Computed values

Q: What does PBE0-D3(BJ)//ωB97X-D3(BJ) give for gaseous Mg(NEtMe)(OH) (name: (ethylmethylamido)(hydroxo)magnesium) (remark: not checked against measurements)?
A: The vertical IP is 7.32 eV, the IP_ad is 7.09 eV, the EA_adiab is 0.45 eV and the vertical detachment energy (VDE) of the anion is 1.07 eV.

Q: What does CCSD(T)//ωB97X-D3(BJ) give for gaseous BClI2 (name: chlorodiiodoborane)?
A: The vertical IP is 9.53 eV.

Task: estimate the CCSD(T)//ωB97X-D3(BJ) result for gaseous YCl3 (name: yttrium trichloride) (remark: not checked against measurements).
Answer: vertical IP 11.66 eV, IP_ad 10.72 eV, electron affinity at the fixed neutral geometry 1.40 eV, EA_adiab 1.55 eV and vertical detachment energy (VDE) of the anion 1.71 eV

Q: What does B2GP-PLYP-D3(BJ)//ωB97X-D3(BJ) give for gaseous Sn(NEtMe)2 (name: bis(ethylmethylamido)tin) (remark: not checked against measurements; spin-contaminated)?
A: The vertical IP is 7.39 eV.